DFT results

crystal & case & theory & remark & result \\
\hline
hcp-Ru STGB (11$\bar{2}$4)[1$\bar{1}$00] with Ni solute & areal solute density 1/0.65 nm⁻² & RPBE & only its sign in r2SCAN was checked against measurements & Rice-Wang ΔW$_{sep}$ per solute, most favorable free-surface site on either side of the fracture (< 0 embrittling) -0.62 eV \\
Nb at the coincidence interface of Ru(0001) with β-Si3N4(0001) & one solute atom per 1.58 nm², matched at 25:3 surface cells, rotated by 30°, Si3N4 strained by 2.6% and 2.6% & PBEsol & the same calculation in r2SCAN missed its lab check; an idealized interface, with no sites tried inside the Si3N4; the fracture surfaces are metastable; includes a transfer of charge that parted faces wouldn't have & solute-induced change in the work of separation per solute atom in the Rice-Wang model, solute on the Si$_3$N$_4$ side after fracture (negative = embrittling) 1.66 eV \\
Zr impurity at the Sigma 11 (113) symmetric tilt boundary about [1$\bar{1}$0] in fcc Al & areal solute density 1/0.93 nm⁻² & r2SCAN & only its sign was checked against measurements; may depend on the cell's size & free-surface minus interface segregation energy per solute atom (Rice-Wang, negative = embrittling), with the solute at its as-cleaved surface site 1.12 eV; change in ideal work of separation per area, solute remaining where cleavage leaves it 0.19 J/m² \\
Br at the Mo(001)/TiN(001) coincidence interface & Γ = 1/0.79 atoms/nm², 8:9 interface supercell, twisted by 45°, TiN lattice strained -0.7% and -0.7% & r2SCAN & this method missed its lab check; an idealized interface, with no sites tried inside the TiN & Rice-Wang change in work of separation per solute atom, solute on the Mo fracture surface (negative if embrittling) -3.90 eV; segregation-induced change in ideal work of fracture per unit area, solute ending up on the Mo fracture surface -0.79 J/m² \\
Hf at the Cu(111)/TaN(0001) coincidence interface with Ta-terminated WC-type TaN & Γ = 1/0.66 atoms/nm², 4:3 interface supercell, twisted by 30°, TaN lattice strained -0.6% and -0.6% & r2SCAN & this method missed its lab check; an idealized interface, with no sites tried inside the TaN; the host has moments that may be an artifact; the conductor would break within itself first & solute-induced change in the work of separation per solute atom in the Rice-Wang model, solute on the TaN side after fracture (negative = embrittling) 0.23 eV; solute-induced change in the work of separation per unit area, with the solute left on the TaN fracture surface 0.06 J/m² \\
interstitial B at the coincidence interface of NiAl(110) with N-terminated wurtzite AlN(000-1) & one solute atom per 0.93 nm², matched at 8:11 surface cells, rotated by 12.4°, AlN strained by 3.7% and -2.7% & r2SCAN & this method missed its lab check; an idealized interface, with no sites tried inside the AlN; the fracture surfaces are metastable; the conductor would break within itself first; includes a transfer of charge that parted faces wouldn't have & solute-induced change in the work of separation per solute atom in the Rice-Wang model, solute on the AlN side after fracture (negative = embrittling) -4.02 eV; solute-induced change in the work of separation per unit area, with the solute left on the AlN fracture surface -0.69 J/m² \\
Ru at the Ir(111)‖3C-SiC(111) coincidence interface, SiC being Si-terminated & Γ = 1/0.77 atoms/nm², 4:3 interface supercell, twisted by 30°, SiC lattice strained 1.9% and 1.9% & r2SCAN & this method missed its lab check; an idealized interface, with no sites tried inside the SiC; the conductor would break within itself first & Rice-Wang change in work of separation per solute atom, solute on the Ir fracture surface (negative if embrittling) -0.10 eV; segregation-induced change in ideal work of fracture per unit area, solute ending up on the Ir fracture surface -0.02 J/m² \\
Sn impurity at the Σ5 (310)[001] symmetric tilt grain boundary in face-centered cubic Ir & areal solute density 1/0.94 nm⁻² & PBEsol & only its sign in r2SCAN was checked against measurements & free-surface minus interface segregation energy per solute atom (Rice-Wang, negative = embrittling), with the solute at its as-cleaved surface site -1.17 eV \\
Mg solute at the Σ13 (431)/[$\bar{1}$11] symmetrical tilt grain boundary of fcc Cu & areal solute density 1/0.98 nm⁻² & RPBE & only its sign in r2SCAN was checked against measurements & free-surface minus interface segregation energy per solute atom (Rice-Wang, negative = embrittling), with the solute at its as-cleaved surface site 0.18 eV \\
substitutional W (for Ni) at the NiAl(110)‖BLG coincidence interface & one solute atom per 1.04 nm², matched at 9:20 surface cells, rotated by 30°, graphene strained by 0.8% and -1.2% & RPBE+D4 & the same calculation in r2SCAN missed its lab check; an idealized interface, with no sites tried inside the graphene & solute-induced change in the work of separation per solute atom in the Rice-Wang model, solute on the NiAl side after fracture (negative = embrittling) 0.17 eV \\
Mn replacing Si at the coincidence-lattice interface between Si-terminated CoSi$_2$(111) and Ta-terminated TaN(0001) in the WC structure & Γ = 1/0.86 atoms/nm², 7:12 interface supercell, twisted by 10.9°, TaN lattice strained -2.2% and -2.2% & r2SCAN & this method missed its lab check; an idealized interface, with no sites tried inside the TaN; the conductor would break within itself first & solute-induced change in the work of separation per solute atom in the Rice-Wang model, solute on the CoSi$_2$ side after fracture (negative = embrittling) -0.36 eV; solute-induced change in the work of separation per unit area, with the solute left on the CoSi$_2$ fracture surface -0.07 J/m² \\
Si at the coherent interface of Ir(111) with Ru(0001) & one solute atom per 0.77 nm², matched at 1:1 surface cells, rotated by 0°, Ru strained by 0.5% and 0.5% & r2SCAN & this method missed its lab check; an idealized interface, with no sites tried inside the Ru; the conductor would break within itself first & Rice-Wang change in work of separation per solute atom, solute on the Ru fracture surface (negative if embrittling) -0.67 eV; segregation-induced change in ideal work of fracture per unit area, solute ending up on the Ru fracture surface -0.14 J/m² \\